First-principles data

Calculations on a C atom (in CH3; bonded to 3 H, and to 3 Co of the surface) of the adsorbed product of the step AlMe3 → AlMe2* + Me* on clean Co(0001) surface (1.19 nm⁻² coverage) with RPBE ΔSCF on r²SCAN+rVV10 geometries (remark: its lab check passed, but had no case like this; the product may have lower forms) yield a C 1s BE (vs. E_F, one-point calibration to experiment) of 283.86 eV.
Calculations on a Cl atom (bonded to Mo; one of 2 alike) of intact adsorbed MoO2Cl2 on (0001) surface of AlN with three fluorine atoms for every four outermost aluminum atoms (1.00 nm⁻² coverage) with PBEsol ΔSCF on r²SCAN+rVV10 geometries (remark: its lab check passed, but had no case like this; the slab has an unscreened polarization field; the slab's own field lowers the top's lines by roughly 0.55 eV against the substrate's; a bond of the surface opens; less sure, as electrons probably drifted into a level that the hole pulls down) yield an E_B(Cl 2p3/2) (adsorbate-free surface E_vac = 0, calibrated to one experimental line) of 205.87 eV.
Calculations on Nb migration by the vacancy mechanism in IrAl (Pm-3m) (on Al's site, paired with a vacancy of Al) with r2SCAN meta-GGA yield a Bader charge on Nb in the most stable configuration of 1.60 e, a μ(Nb) in the lowest-energy state of 0 Bohr magnetons, a relaxation volume in the lowest-energy state of 0.5 Å³, a shortest Nb–Ir interatomic distance in the most stable configuration of 2.59 Å and a shortest Nb–Al interatomic distance in the most stable configuration of 3.02 Å.
With HSE06 at r²SCAN's lattice, we obtain for a complex of scandium at the zirconium position and nitrogen at the oxygen position in monoclinic zirconium(IV) oxide (C1-symmetric defect at the 3-fold O site, q = +4) (remark: the structure may be metastable in r2SCAN) a mean bond length d_N–O from the defect N to its 2 nearest O atoms (72-atom host supercell, 1×1×1 k-mesh) of 1.385 Å.
With DFT (PBEsol), we obtain for the band of the Hf-O stretch of O bonded to two Al and Hf (mixed with the Al-O stretch of O bonded to two Al and Hf; one mode per cell) at the reacting site before the step O-HfCl3* + H2O → O-HfCl2(OH)* + HCl (earlier: HfCl4 binds at O-H and loses Cl as HCl) on surface-hydroxylated α-Al2O3(0001) with bridge-bonded OH at an areal density of 15.3 nm⁻² (lateral cell size 1.4 nm²) (remark: not checked against measurements; rough, from few k-points) a total in-plane IR intensity per cell (both components added) of 250 km/mol.
Calculations on a complex of nitrogen at the oxygen position and aluminum at the yttrium position in cubic yttrium sesquioxide (Ia-3) (minimum-energy configuration at every charge state) with DD-r²SCAN (remark: the supercell may bias an open shell's anisotropy; not checked against measurements) yield a biaxial strain coefficient of the defect formation energy ((001) plane, tensile positive), lowest value over all orientations, charge state +2, Fermi energy at the valence-band edge of -5 meV/%, a maximum dE_f/dε over defect orientations for biaxial tensile strain in the (001) plane, q = +2, E_F at the VBM of 83 meV/%, a strain derivative of the defect formation energy for uniaxial stress along [110] (tensile strain positive), charge state +2, E_F at the VBM, minimum over defect orientations of -44 meV/% and a maximum strain derivative of the defect formation energy over orientations, uniaxial tension along [110], charge state +2, Fermi level at the VBM of 110 meV/%.
Calculations on the aqueous cleavage of the Si-Si bond of Si(OH)3-SiH3 (a cluster model of silicon) by water (helped by H3PO4) (3 further explicit waters, etchant at 1 mol/L, associative path) with PBE0-D3(BJ)/SMD//B3LYP-D4 (remark: this method missed its lab check) yield a G_rel of the intermediate (adduct, 25 °C, separated reactants as reference) of 62.7 kJ/mol.
Calculations on an ordered monolayer of the carboxylic acid C11H5F17O2 (R-COOH → RCOO* + ½ H2, R = 1H,1H,2H,2H-perfluorodecyl) on pristine (110) face of RuAl (Γ = 2.28 molecules nm⁻², 2/cell) with rev-vdW-DF2 (remark: r2SCAN+rVV10's magnetism here may be an artefact) yield a no. of gauche bonds in tails of 1 per cell, a mean molecule–substrate bond count of 2 per molecule, an average O–Al bond length (molecule–surface) of 1.89 Å and an average O–Ru bond length (molecule–surface) of 2.15 Å.
Calculations on an In atom (bonded to 6 O at 2.11 to 2.36 Å) in amorphous indium-gallium oxide (2:1 In:Ga) (undefected host, quenched structure no. 7) with r²SCAN with semicore states (remark: such values missed their lab check, which had only other elements; a learned potential made the glass) yield a ¹¹⁵In quadrupolar coupling constant C_Q of 255 MHz.
With BEEF-vdW on rev-vdW-DF2 geometries, we obtain for an ordered monolayer of the aminosilane C10H17NSi (O-H* + R-SiMe2(NMe2) → O-SiMe2R* + HNMe2, R = phenyl) on α-quartz SiO2(10-10) with 7.6 vicinal silanols per nm² (Γ = 2.55 molecules nm⁻², 2/cell) (remark: this kind of calculation missed its lab check; such changes were mostly too negative) a ΔWF upon coating (vacuum-level offset, band bending not included) of -1.12 eV.
Calculations on lithium at the aluminum position in Al7 N8 Sc1 (Cm) (ordered alloy, 2a site coordinated by 4 N at an average distance of 1.91 Å, under the growth conditions most favorable for this defect, Δμ_Li = -0.56 eV and Δμ_Al = -2.23 eV relative to the elemental phases) with r²SCAN with HSE06 band edges + a polaron self-interaction correction (remark: a lower state may be missing; the host itself is unstable; the chemical potentials are unsure; not checked against measurements) yield a formation energy at the VBM for charge state -1 of 5.38 eV.
Calculations on one triplet O2 molecule in amorphous phase of As2Se3 (bottleneck geometry for a single cell: centre to nearest atom of the empty glass 2.51 Å, shortest guest–glass separation O···As 2.64 Å) with rev-vdW-DF2 on r²SCAN+rVV10 geometries (remark: not checked against measurements; a learned potential made the glass; the search can miss sites where the gas takes an electron or reacts; what the saddle joins is unconfirmed; the barrier is only a lower bound for its path) yield an energy barrier for permeation from the gas phase to the highest saddle point on the most favourable path through the glass of 0.78 eV and a bottleneck energy of the easiest diffusion path through the glass, relative to the most stable site of 0.95 eV.
With ωB97X-D3(BJ), we obtain for the initial complex of WBr5 with SiH(CH3)3 on the gas-phase ligand-exchange pathway to WHBr4 + SiBr(CH3)3 (doublet state) a W-Br internuclear distance for the bond broken in going from reactants to products of 2.45 Å, a W–Br Mayer BO (bond cleaved in the reaction) of 1.08, a Si-H internuclear distance for the bond broken in going from reactants to products of 1.53 Å, a Si–H Mayer BO (bond cleaved in the reaction) of 0.54, a distance between the W and H atoms that become bonded in the reaction of 1.90 Å and a tungsten-hydrogen bond order from Mayer analysis for the bond that the reaction forms of 0.30.
With transition-state theory on PBEsol, we obtain for a single Mg adatom at a close-packed step of Nb(110) (remark: the same calculation in r2SCAN+rVV10 missed its lab check on barriers; only a scale, as the barrier is under 3 kT) an intralayer hop rate per path on the terrace, 100 °C of 9.9e+10 s⁻¹, an intralayer hop rate per path on the terrace, 250 °C of 2.2e+11 s⁻¹ and an intralayer hop rate per path on the terrace, 400 °C of 3.5e+11 s⁻¹.
With r²SCAN+rVV10, we obtain for a shorted capacitor of tetragonal (P4mm) PbTiO3 (001) between V(001) electrodes (16 cation planes thick, ending in TiO2 below and PbO above, bcc V strained to fit the film, abrupt single-domain model, at the bottom electrode) (remark: this method missed its lab check; the electrode is strained by up to 7.9%; carriers spilled into the film in r2SCAN+rVV10, so barriers and fields reflect a pinned band edge, not the interface; electrons in the film probably pin an interface's barrier; sensitive to the k-mesh; includes any change in the interface's bonding) an n-type SBH difference between polarization states (away from minus toward the electrode) of 0.22 eV.
With ωB97X-D3(BJ), we obtain for the gas-phase abstraction by CH3 from Ni(dmap)2, giving Ni(CH3N(CH3)CHCH(CH3)O)(dmap) and CH4 (dmap: 1-dimethylamino-2-propoxide) a ΔS‡(298 K, 1 bar) relative to separated reactants on the doublet surface of -130.1 J/(mol K) and a ΔZPE‡ (doublet, relative to separated reactants) of -3.4 kJ/mol.
Calculations on the recoil ejection of Ru from the surface of bare Ru(10-10) (kick along the outward normal to the Ru atom, which has 8 Ru-Ru bonds to the surface and is outermost, 0.92 nm² cell at 0 K, one trajectory after a recoil of 8.388 eV) with r²SCAN molecular dynamics yield a spin moment inside the atomic spheres of the ruthenium at 150.46 fs of 3.18 Bohr magnetons and a spin moment inside the atomic spheres of the ruthenium at 198.46 fs of 3.26 Bohr magnetons.
With HSE06 on r²SCAN+rVV10 geometries, we obtain for Pca2₁ ZrO2 with 6.25% Mg on cation sites, compensated by vacancies on 3.12% of O sites ((111) film, 0% biaxial strain, one Zr30Mg2O62 SQS, lowest-barrier unconstrained switching path found, 32 f.u.) a theoretical energy band gap (at the transition state) of 5.46 eV.
With r²SCAN+rVV10, we obtain for an unsupported (100) thin film of fluorite-structured CeO2 (Fm-3m) with 6 cation layers (1 × 3 O removed and 1 × 2 N added per 29 Å² of each surface) (remark: not checked against measurements) a specific surface energy (mean of both faces, relative to the crystal and free NH3 and H2O at 0 K) of 4.70 J m-2, an energy relative to the bulk cubic (fluorite, Fm-3m) phase and free NH3 and H2O at 0 K of 1438.6 meV per cation, a total energy change from the clean film per replacement of 3 O by 2 N, with NH3 uptake and H2O release (exothermic if negative) of 5.104 eV, a magnitude of the vacuum potential step across the slab of 0.00 eV and an ionisation potential shift relative to the clean slab (measured from the bulk valence band maximum, averaged over the two faces) of -1.97 eV.
Calculations on the band of the antisymmetric Si-Cl stretch of Cl bonded to Si (one mode per cell) at the reacting site after the step SiHCl3(g) → SiHCl2* + Cl* (at two neighbouring top atoms (bare Si and bare Si)) on otherwise H-terminated Si(111) (lateral cell size 1.2 nm²) with rev-vdW-DF2 (remark: the product may have lower forms) yield a harmonic normal-mode frequency of 542 cm^-1.
With PW6B95-D3(BJ)//ωB97X-D3(BJ), we obtain for the gas-phase reaction MoOF4 + (CH3)3CNH2 → MoO((CH3)3CNH)F3 + HF (remark: the same calculation in ωB97M-V missed its lab check on activation energies) a ΔH‡(298 K) relative to separated reactants on the singlet surface of 21.7 kJ/mol.
With rev-vdW-DF2, we obtain for AlH(CH3) adsorbed on Al-terminated θ-CuAl2(001) precovered with 1.1 iPr-amd per nm² (1.83 nm² cell, iPr-amd: N,N'-diisopropylacetamidinate) a shortest interfacial Al–Cu bond, adsorbate Al to surface Cu of 2.46 Å, a nearest-neighbour distance from adsorbate Al to surface Al of 2.68 Å, a shortest interfacial H–Al bond, adsorbate H to surface Al of 1.76 Å, an Al–C bond length in the adsorbate of 1.99 Å, a C–H bond length in the adsorbate of 1.10 Å and an Al–H bond length in the adsorbate of 1.76 Å.
Calculations on the reaction Zr* + NH3(g) → Zr(NH3)* at a top Zr atom (originally bonded to 6 F; already out on the surface, 6.4 Å from its lattice site) on fluorinated monoclinic ZrO2(-111), with 18.0 F per nm² (in a rebuilt form of the surface, 1.33 nm² cell) with HSE06-D3(BJ)//r²SCAN+rVV10 (remark: not checked against measurements; includes a rearrangement of the surface; the surface has many rebuilt forms, and lower ones may exist; the surface is metastable, as it has a lower form) yield a reaction energy of ligand uptake of -1.28 eV.
With r2SCAN meta-GGA, we obtain for titanium at the gallium position in GaSb (gallium(III) antimonide) (minimum-energy configuration at every charge state) (remark: not checked against measurements) an algebraically smallest eigenvalue of P_ij, the elastic dipole tensor, in the 0 charge state (positive if the crystal expands) of 2.1 eV, a median of the three elastic dipole tensor eigenvalues for the defect with charge 0 (positive when the crystal tends to expand) of 2.1 eV and an elastic dipole tensor, max. principal value (q = 0, > 0 for expansion) of 3.6 eV.
Calculations on dmap adsorbed on Ni/Si-terminated NiSi(111) precovered with 13.0 Si per nm² (1.54 nm² cell, dmap: 1-dimethylamino-2-propoxide) with r²SCAN+rVV10//rev-vdW-DF2 (remark: the same calculation in rev-vdW-DF2 missed its lab check on clean surfaces; the search may have missed a lower arrangement of the layer) yield an E_form using CH4, H2O, NH3 and H2 gases as references of 3.18 eV.
With r²SCAN+rVV10, we obtain for polar orthorhombic (Pca21) HfO2 with La on 3.12% of the cation sites and V on 3.12% of the cation sites (σ = 0, Hf30LaVO64 SQS (one configuration), homogeneous P reversal through P4_2/nmc) (remark: the tetragonal structure is distorted) an anion switching displacement relative to the cations (mean) of 0.530 Å and an effective charge per anion over the polarization reversal path of -1.93 e.
Calculations on a complex of gallium at the silicon position and chlorine at the carbon position in 4H-carborundum (P63mc) (4H polytype, charge 0, on the Si site with 4 C at 1.89 to 1.90 Å and the C site with 4 Si at 1.88 to 1.90 Å, atom: Si with 3 C at 1.85 Å and 3 Si at 2.48 to 2.50 Å, 2.6 Å from the defect) with r²SCAN ΔSCF (remark: such values missed their lab check; the frozen core may make Si's shifts 10 to 20% too large) yield a Si 2p BE shift referenced to the same crystallographic site in the pristine host of -1.14 eV, a Si 2p core-level binding energy shift relative to the average over Si sites in the perfect crystal of -1.15 eV, an initial-state contribution to the Si 2p core-level shift relative to the same site in the perfect crystal of -0.58 eV and a final-state term of the Si 2p CLS (referenced to the equivalent site in the defect-free bulk) of -0.56 eV.
Calculations on osmium at the carbon position in Ti3SiC2 (titanium carbosilicide) (P63/mmc) with r2SCAN meta-GGA (remark: not checked against measurements) yield a heat of solution of osmium (references: bulk Os, diamond-phase carbon) of 6.53 eV.
Calculations on acid hydrolysis of the Si–Ge bond in the SiGe cluster model SiH2(OH)-GeH3 by aqueous H3O⁺ (explicit solvation by 3 extra waters, 1 molar etchant, direct channel, not via an adduct) with PBE0-D3(BJ)/SMD//B3LYP-D4 (remark: this method missed its lab check; probably too high, as the hydronium must stay beside the bond; ωB97M-V's barriers for Ge and SiGe are far above those from measured etch rates) yield a Gibbs energy of activation at 25 °C taken as the largest increase from the reactants or any preceding minimum of 130.6 kJ/mol and a log10 of the per-bond transition state theory rate in s⁻¹ at 25 °C in 1 M etchant of -10.1.
With HISS, we obtain for Zn on C's site in C (Fd-3m) (net spin 3 μB at charge +1 and 2 μB at charge 0) (remark: the spin is unsure; such values missed their lab check) a relaxation energy in charge state +1, from the equilibrium geometry of charge state 0 of 0.20 eV, a Huang–Rhys factor S for relaxation in charge state +1 from the geometry of charge state 0 of 3.0, an effective phonon frequency ħΩ for charge state +1 in the +1/0 configuration coordinate diagram of 66 meV, a relaxation energy in charge state 0, from the equilibrium geometry of charge state +1 of 0.21 eV, a Huang–Rhys factor S for relaxation in charge state 0 from the geometry of charge state +1 of 2.9 and an effective phonon frequency ħΩ for charge state 0 in the +1/0 configuration coordinate diagram of 71 meV.
Calculations on Re on In's site in bixbyite In2O3 (Ia-3) (charge +4, on the In site with 6 O at 2.13 to 2.23 Å, atom: O with 1 Re at 1.83 Å and 3 In at 2.38 to 2.49 Å, 1.8 Å from the defect) with r2SCAN meta-GGA yield a net Bader charge on O in the ground state of -1.04 e and a Bader charge difference Δq of O (defective minus pristine crystal) of 0.25 e.
Calculations on CHOH adsorbed on Rh(211) precovered with 5.6 Cl per nm² (1.07 nm² cell) with rev-vdW-DF2 (remark: this method missed its lab check on clean surfaces; an adsorbed state may be short-lived) yield a change in adsorption energy relative to the clean surface (positive = weaker binding) of 0.41 eV.